Computed values

BeZn2S3 (space group Imm2), at 3 GPa
functional: DFT (PBEsol)
calculated smallest direct gap: 3.031 eV